DFT results

hybrid DFT (HSE06) gives the C_i defect in β-gallium sesquioxide (space group C2/m, #12) (total magnetic moment 0 μB for q = 0 and 1 μB for q = -1, metastable configuration at q = 0) (remark: a lower electronic state was found; one vibration describes it poorly; from an extrapolated curve; such values missed their lab check) a dimensionless Huang–Rhys coupling constant S for the defect relaxing in charge state -1 from its charge 0 geometry of 90.
transition-state theory with Eckart tunneling on PW6B95-D3(BJ)//ωB97X-D3(BJ) predicts that the reaction of TaI5 with SiH4 to form Ta(SiH3)I4 and HI in the gas phase (remark: not checked against measurements) has a log10(k∞/cm³ molecule⁻¹ s⁻¹) at 100 °C of -27.8, a log10(k∞/cm³ molecule⁻¹ s⁻¹) at 200 °C of -24.7, a log10(k∞/cm³ molecule⁻¹ s⁻¹) at 300 °C of -22.7 and a log10(k∞/cm³ molecule⁻¹ s⁻¹) at 400 °C of -21.2.
DD-RSH-CAM predicts that the Ir_Si defect in diamond cubic elemental silicon has an E_ZPL (hole capture, initial charge 0) of 0.56 eV.
binary-encounter-Bethe (BEB) theory on Hartree-Fock orbitals with an ωB97M-V threshold gives gaseous InCl2(SMe) (name: dichloro(methanethiolato)indium) (remark: not checked against measurements) a peak electron-impact total ionization cross section (TICS) of 15.8 Å² and an electron ionization (EI) cross-section peak energy of 72 eV.